DFT results

ThCr2Si2-type BaPd2As2 was studied in r2SCAN meta-GGA, where its E_f equals -0.83 eV/atom.
NaSn2As3 (Cmc21) was studied in DFT (PBEsol), where its E_f equals -0.08 eV/atom.
Ga2Nb3Br9 (No. 12) was studied in r2SCAN+rVV10, where its E_f equals -0.91 eV/atom.
KHgPb (P63/mmc) was studied in r2SCAN meta-GGA, where its E_f equals -0.20 eV/atom.
Within r2SCAN meta-GGA, LiSrN (No. 131) is found to have an E_f of -0.61 eV/atom.
LiH3F4 (No. 146) was studied in r2SCAN meta-GGA, where its E_f equals -2.01 eV/atom.
MgHgPO4 (No. 1) was studied in r2SCAN+rVV10, where its E_f equals -2.23 eV/atom.
Within r2SCAN+rVV10, K2Na2BaP2 (No. 166) is found to have an E_f of -0.63 eV/atom.
Within r2SCAN meta-GGA, VGaAl2 (No. 131) is found to have an E_f of -0.30 eV/atom.
Y2TcH6 (No. 164) was studied in DFT (PBEsol), where its E_f equals -0.48 eV/atom.
CaRe2O8 (No. 164) (nonmagnetic calculation) was studied in r2SCAN meta-GGA, where its E_f equals -2.16 eV/atom.
Within r2SCAN meta-GGA, RbKTeSe2 (P21/c) is found to have an E_f of -0.97 eV/atom.